First-principles data

- gas-phase dissociation Mn(EtCp)⁻ → Mn + EtCp⁻: ωB97M-V//ωB97X-D3(BJ) (remark: not checked against measurements; unsure, as CCSD(T) disagrees) energy change on dissociation at 0 K 1.21 eV
- the gas-phase dissociation TaCl4(OMe)⁺ → TaCl3(OMe)⁺ + Cl: ωB97M-V//ωB97X-D3(BJ) (remark: not checked against measurements) energy change on dissociation at 0 K 0.53 eV
- gas-phase fragmentation of the S(O)H⁻ anion to H⁻ and neutral SO: ωB97M-V//ωB97X-D3(BJ) (remark: not checked against measurements) energy change on dissociation at 0 K 2.96 eV
- gas-phase dissociation Mo(NtBu)2Me⁺ → Mo(NtBu)Me + NtBu⁺ (rearranged): ωB97M-V//ωB97X-D3(BJ) (remark: not checked against measurements; the double hybrid and the other functionals disagree) energy change on dissociation at 0 K 4.08 eV